r2SCAN+rVV10 gives ZrSn₂Se₄ (Pbam, orthorhombic) a bulk modulus K of 21 GPa.
DFT-r2SCAN gives V₃B₄ (Immm, orthorhombic) a bulk modulus K of 292 GPa.
r2SCAN+rVV10 predicts that Rb₃TlRe₄Te₁₀ (R3, rhombohedral) has a bulk modulus K of 19 GPa.
r2SCAN+U predicts that LiCo₄GaO₈ (F4̄3m, cubic) has a bulk modulus K of 205 GPa.
r2SCAN+rVV10 gives CaSeO₃ (Pnma, orthorhombic) a bulk modulus K of 72 GPa.
DFT-r2SCAN gives LiInSb₄ (Pnma, orthorhombic) a bulk modulus K of 24 GPa.
DFT-r2SCAN predicts that MgZn₃S₄ (P4̄3m, cubic) has a bulk modulus K of 73 GPa.
DFT-r2SCAN predicts that NaZnBr₃ (R3̄, rhombohedral) has a bulk modulus K of 28 GPa.
r2SCAN+rVV10 predicts that InPCl₈ (I4̄, tetragonal) has a bulk modulus K of 9 GPa.
DFT-r2SCAN predicts that NbW₃ (Pm3̄n, cubic) has a bulk modulus K of 272 GPa.
DFT-r2SCAN predicts that MgRu₂Ir₃ (P4/mmm, tetragonal) has a bulk modulus K of 258 GPa.
r2SCAN+rVV10 gives Mg₄PdPtAg₂ (P4/mmm, tetragonal) a bulk modulus K of 96 GPa.